{"compound": "GaAlN2", "space_group": "Pmn21", "method": "DD-PBE0", "theoretical direct gap E_g,dir [eV]": 4.668}
{"compound": "MgCu4Zn", "space_group": "F-43m", "method": "rVV10", "N(E) within ~0.2 eV of E_F [states/eV per atom]": 0.380}
{"compound": "YScAuAg", "space_group": "#99", "method": "PET-MAD-S 1.6 (machine-learned potential)", "lowest Γ-point phonon frequency excluding acoustic modes (imaginary reported as negative) [cm⁻¹]": 70.78}
{"compound": "Y4Cu2LiAgC2", "space_group": "I4/mmm", "method": "DFT-r2SCAN", "heat of formation [eV/atom]": -0.2}
{"compound": "In2NP", "space_group": "#31", "method": "DFT-r2SCAN", "remark": "without LO-TO splitting", "highest-frequency Γ mode without LO–TO splitting [cm⁻¹]": 509}
{"compound": "TaCuAl", "space_group": "#74", "method": "DFT-HSE06", "remark": "doubtful: it includes the strain energy of another functional's geometry", "heat of formation [eV/atom]": -0.3}
{"compound": "Hf2Ag", "space_group": "#139", "method": "DFT-r2SCAN", "resistivity ρ at 300 K [micro-ohm cm]": 18}
{"compound": "SrLi2Te2", "space_group": "#139", "method": "HSE03", "theoretical bandgap energy [eV]": 2.2}
{"compound": "SrCa2SSe2", "space_group": "#71", "system": "-1.2% equibiaxial strain in (001)", "method": "PET-MAD-S 1.6 (machine-learned potential)", "lowest Γ-point phonon frequency excluding acoustic modes (imaginary reported as negative) [cm⁻¹]": 110.2}
{"compound": "AsCrF6", "space_group": "#148", "method": "DFT-PBEsol", "single-crystal elastic constant C44 [GPa]": 46.64, "maximum site-projected spin moment [μ_B]": 2.506, "ν_VRH": 0.056, "v_L (polycrystal) [km/s]": 3.993, "transverse elastic wave velocity in the polycrystal [km/s]": 2.739, "Debye temperature from elastic constants [K]": 374.4}
{"compound": "CsO4I", "space_group": "#216", "method": "DFT-PBEsol", "bulk modulus [GPa]": 10}
{"compound": "cubic double perovskite Sr2AlTaO6", "system": "ε = +2.4% along [001], all other strain components zero", "method": "DFT-r2SCAN", "remark": "without LO-TO splitting", "highest-frequency Γ mode without LO–TO splitting [cm⁻¹]": 845}